{"formula": "Sr4PbS5", "sg": "I4/m", "case": "(110) surface, 6.7 Å film", "xc": "r2SCAN meta-GGA", "surface energy [J m⁻²]": 0.74}
{"formula": "barium hafnium oxide (Ba2Hf3O8)", "sg": "#12", "case": "(110)-oriented surface, 5.7-Å-thick slab", "xc": "r2SCAN meta-GGA", "surface energy [J m⁻²]": 0.99}
{"formula": "Sr2Ag3In6 intermetallic", "sg": "#189", "case": "(10-10)-oriented surface, 21.9-Å-thick slab", "xc": "r2SCAN meta-GGA", "surface energy [J m⁻²]": 0.71}
{"formula": "Fe2Pd8Al", "sg": "C2/m", "case": "(100) surface, 19.8 Å film", "xc": "DFT-LDA", "remark": "doubtful: it includes the strain energy of another functional's geometry", "surface energy [J m⁻²]": 2.40}
{"formula": "BaZnGa", "sg": "Pnma", "case": "(010) surface, 7.3 Å film", "xc": "r2SCAN meta-GGA", "surface energy [J m⁻²]": 0.63}
{"formula": "AgCu5 intermetallic", "sg": "#123", "case": "(110)-oriented surface, 5.6-Å-thick slab", "xc": "EAM (force field)", "surface energy [J m⁻²]": 1.22}
{"formula": "PdAuBi4", "sg": "P21/c", "case": "(010) surface, 3.4 Å film", "xc": "r²SCAN+SOC", "remark": "doubtful: it includes the strain energy of another functional's geometry", "surface energy [J m⁻²]": 0.43}
{"formula": "Ca2CdSbBi(100) surface", "sg": "#36", "case": "9.3-Å-thick slab", "xc": "HISS", "remark": "doubtful: it includes the strain energy of another functional's geometry", "surface energy [J m⁻²]": 0.80}
{"formula": "stishovite (SiO2)", "sg": "#136", "case": "(100)-oriented surface, 8.4-Å-thick slab", "xc": "revTPSS", "remark": "doubtful: it includes the strain energy of another functional's geometry", "surface energy [J m⁻²]": 1.28, "lab value": "SiO2 (phase not stated): mean surface energy 0.287 J/m²"}
{"formula": "Ti4NbGa3 intermetallic", "sg": "#140", "case": "(101)-oriented surface, 11.2-Å-thick slab", "xc": "r²SCAN+D3(BJ)-ATM", "remark": "doubtful: it includes the strain energy of another functional's geometry", "surface energy [J m⁻²]": 2.20}
{"formula": "Y3ScAg2", "sg": "P4/mmm", "case": "(110) surface, 10.1 Å film", "xc": "PET-MAD-S 1.6 (machine-learned potential)", "surface energy [J m⁻²]": 1.03}
{"formula": "TaMo intermetallic", "sg": "#129", "case": "(100)-oriented surface, 8.0-Å-thick slab", "xc": "SevenNet-l3i5 (machine-learned potential)", "surface energy [J m⁻²]": 2.72}
{"formula": "CaLaZnIn intermetallic", "sg": "#216", "case": "(110)-oriented surface, 8.0-Å-thick slab", "xc": "PET-OMAD-S (machine-learned potential)", "surface energy [J m⁻²]": 0.66}
{"formula": "cobalt selenide (CoSe2)", "sg": "#227", "case": "(001)-oriented surface, 11.9-Å-thick slab", "xc": "PET-OMat-S (machine-learned potential)", "surface energy [J m⁻²]": 0.29}
{"formula": "CaZnO2", "sg": "Pnma", "case": "(001) surface, 10.7 Å film", "xc": "DFT-LDA", "remark": "doubtful: it includes the strain energy of another functional's geometry", "surface energy [J m⁻²]": 1.36}
{"formula": "Sc3ZnAl2 intermetallic", "sg": "#123", "case": "(110)-oriented surface, 9.3-Å-thick slab", "xc": "r2SCAN meta-GGA", "surface energy [J m⁻²]": 1.40}
{"formula": "ordered In0.8Ga0.2As(100) surface", "sg": "#82", "case": "4.7-Å-thick slab", "xc": "r2SCAN meta-GGA", "surface energy [J m⁻²]": 0.99}
{"formula": "yttrium scandium indium nitride (YScInN3)", "sg": "#59", "case": "(010)-oriented surface, 11.8-Å-thick slab", "xc": "SCAN+rVV10", "remark": "doubtful: it includes the strain energy of another functional's geometry", "surface energy [J m⁻²]": 1.20}
{"formula": "ruthenium silicide (Ru2Si)", "sg": "#12", "case": "(100)-oriented surface, 4.9-Å-thick slab", "xc": "PET-OMAD-S (machine-learned potential)", "surface energy [J m⁻²]": 2.80}
{"formula": "VW2", "sg": "I4/mmm", "case": "(001) surface, 9.2 Å film", "xc": "HSE06 hybrid DFT", "remark": "doubtful: it includes the strain energy of another functional's geometry", "surface energy [J m⁻²]": 4.72}
{"formula": "Cu2SiSe3(100) surface", "sg": "#44", "case": "11.7-Å-thick slab", "xc": "DFT (PBEsol)", "surface energy [J m⁻²]": 0.23}
{"formula": "CaCO3(001) surface", "sg": "#2", "case": "12.5-Å-thick slab", "xc": "MACE-MPA-0 (machine-learned potential)", "surface energy [J m⁻²]": 0.40, "lab value": "CaCO3 (R-3c): surface energy 0.23 J/m² (single crystal, solid-vapour)"}
{"formula": "La2NBi(100) surface", "sg": "#129", "case": "4.8-Å-thick slab", "xc": "BEEF-vdW", "remark": "doubtful: it includes the strain energy of another functional's geometry", "surface energy [J m⁻²]": 0.69}
{"formula": "ordered Mg0.4Cd0.6Se0.4Te0.6(100) surface", "sg": "#44", "case": "4.5-Å-thick slab", "xc": "HISS", "remark": "doubtful: it includes the strain energy of another functional's geometry", "surface energy [J m⁻²]": 0.28}
{"formula": "lanthanum bismuth sulfide (La3BiS2)", "sg": "#164", "case": "(11-20)-oriented surface, 8.6-Å-thick slab", "xc": "DFT (PBEsol)", "surface energy [J m⁻²]": 0.98}
{"formula": "ordered In0.6Al0.4As0.2Sb0.8(100) surface", "sg": "#5", "case": "14.9-Å-thick slab", "xc": "HSE06 hybrid DFT", "surface energy [J m⁻²]": 0.70}
{"formula": "YScRuAg intermetallic", "sg": "#99", "case": "(110)-oriented surface, 9.3-Å-thick slab", "xc": "HSE12s+SOC", "remark": "doubtful: it includes the strain energy of another functional's geometry", "surface energy [J m⁻²]": 1.43}
{"formula": "yttrium hafnium phosphide (Y2HfP3)", "sg": "#139", "case": "(001)-oriented surface, 16.3-Å-thick slab", "xc": "DFT (PBEsol)", "surface energy [J m⁻²]": 0.87}
{"formula": "titanium oxide (Ti4O5)", "sg": "#87", "case": "(001)-oriented surface, 4.1-Å-thick slab", "xc": "r2SCAN meta-GGA", "surface energy [J m⁻²]": 0.99}
{"formula": "strontium bismuth bromide (Sr4BiBr5)", "sg": "#12", "case": "(010)-oriented surface, 9.2-Å-thick slab", "xc": "PET-OMat-S (machine-learned potential)", "surface energy [J m⁻²]": 0.32}
{"formula": "SrAl2 intermetallic", "sg": "#191", "case": "(11-20)-oriented surface, 9.3-Å-thick slab", "xc": "r2SCAN meta-GGA", "remark": "doubtful: it includes the strain energy of another functional's geometry", "surface energy [J m⁻²]": 1.05}
{"formula": "rubidium sodium selenide (RbNaSe)", "sg": "#129", "case": "(100)-oriented surface, 9.6-Å-thick slab", "xc": "PBEsol+D3(BJ)", "remark": "doubtful: it includes the strain energy of another functional's geometry", "surface energy [J m⁻²]": 0.51}